Computed values

Formula & Symmetry & Theory & Result \\
\hline
AlNb3O6 & R-3 & r2SCAN & V/N 12.6 Å³/atom \\
TaV$_{3}$Al$_{12}$ & P4$_{2}$/mnm & PBEsol, harmonic & minimum PBEsol ω$_{opt}$ at Γ (< 0 if imaginary) 97 cm⁻¹; highest zone-centre vibrational frequency in PBEsol neglecting LO–TO splitting 418 cm⁻¹; PBEsol-calculated frequency of the lowest-lying cell-doubling phonon (negative for an unstable mode) 58 cm⁻¹; most negative phonon frequency (PBEsol, 0 if no imaginary modes) 0 cm⁻¹; maximum lattice vibrational frequency at the PBEsol level 423 cm⁻¹; PBEsol mean phonon frequency ⟨ω⟩ 269 cm⁻¹ \\
LaGaAl & P6/mmm & r2SCAN & volumetric mass density 5.25 g/cm³; decomposition energy (negative if stable) 34 meV atom⁻¹; cohesion energy 4.12 eV/atom; DOS at E$_{F}$ 0.49 per eV per atom \\
BaV$_{2}$Sb$_{2}$ & Pnma & r2SCAN & V/N 28.6 Å³/atom \\
BiNi$_{2}$AlO$_{6}$ & P2$_{1}$ & r²SCAN+U+rVV10 & ΔE$_{f}$ -1.66 eV/atom \\
CuRu3O8 & Cmmm & r²SCAN+U & volumetric mass density 6.58 g/cm³; decomposition energy (negative if stable) -6 meV atom⁻¹; DOS at E$_{F}$ 0.43 per eV per atom \\
BaAu$_{2}$NbS$_{4}$ & P2$_{1}$ & r2SCAN & magnetic moment 0.01 μB/atom \\
Ga$_{3}$S$_{4}$ & P1 & r²SCAN+rVV10 & volumetric mass density 3.61 g/cm³; decomposition energy (negative if stable) 67 meV atom⁻¹; cohesion energy 3.79 eV/atom \\